{"formula": "YZrCo2", "sg": "P4/mmm", "case": "(110) surface, 9.0 Å film", "xc": "r²SCAN-L", "density of states within about 0.2 eV of the Fermi energy [states/eV per atom]": 0.842}
{"formula": "tetragonal HfScZn2", "sg": "P4/mmm", "case": "(110) surface, d_slab = 4.6 Å", "xc": "optB88-vdW", "density of states within about 0.2 eV of the Fermi energy [states/eV per atom]": 1.372}
{"formula": "cubic GeHf", "sg": "Fm-3m", "case": "(001) surface, d_slab = 10.7 Å", "xc": "optB88-vdW", "density of states within about 0.2 eV of the Fermi energy [states/eV per atom]": 0.231}
{"formula": "Sc2RuCo", "sg": "Fm-3m", "case": "(110) surface, 11.0 Å film", "xc": "r²SCAN", "density of states within about 0.2 eV of the Fermi energy [states/eV per atom]": 0.765}
{"formula": "cubic RhSc2Zn", "sg": "Fm-3m", "xc": "rMS-RPBEl", "density of states within about 0.2 eV of the Fermi energy [states/eV per atom]": 0.574, "mean Fermi velocity ⟨v_F⟩ [10⁵ m/s]": 5.696}
{"formula": "hexagonal Cu4Ge2Mn3", "sg": "P-62m", "xc": "GGA-PBEsol", "density of states within about 0.2 eV of the Fermi energy [states/eV per atom]": 0.553, "spin polarisation near the Fermi level [%]": -24.26, "G_VRH [GPa]": 64.27, "Hill-averaged Young's modulus [GPa]": 166.9, "C11 [GPa]": 229.5, "C12 [GPa]": 101.7}
{"formula": "YAgAl4Ge2", "sg": "R-3m", "case": "(10-10) surface, 6.1 Å film", "xc": "HSE", "density of states within about 0.2 eV of the Fermi energy [states/eV per atom]": 0.324}
{"formula": "hexagonal Ag3Sn", "sg": "P6_3/mmc", "case": "(10-10) surface, d_slab = 10.3 Å", "xc": "r²SCAN", "remark": "doubtful", "density of states within about 0.2 eV of the Fermi energy [states/eV per atom]": 0.393}
{"formula": "monoclinic S6Sc5Y", "sg": "C2/m", "case": "(010) surface, d_slab = 5.5 Å", "xc": "HISS+SOC", "density of states within about 0.2 eV of the Fermi energy [states/eV per atom]": 0.315}
{"formula": "Ni3In4", "sg": "C2/m", "xc": "GGA-PBEsol", "density of states within about 0.2 eV of the Fermi energy [states/eV per atom]": 0.549, "G_VRH [GPa]": 35.03, "Hill-averaged Young's modulus [GPa]": 93.49, "Hill-averaged Poisson ratio": 0.334, "polycrystalline longitudinal sound velocity [km s⁻¹]": 4.049, "transverse wave speed c_T in a polycrystalline solid [km s⁻¹]": 2.019}
{"formula": "orthorhombic Mo2NiW3", "sg": "Amm2", "case": "(010) surface, d_slab = 8.1 Å", "xc": "HSE", "density of states within about 0.2 eV of the Fermi energy [states/eV per atom]": 0.566}
{"formula": "SrAg3Ga2", "sg": "C2/m", "case": "(110) surface, 4.1 Å film", "xc": "r²SCAN", "density of states within about 0.2 eV of the Fermi energy [states/eV per atom]": 0.559}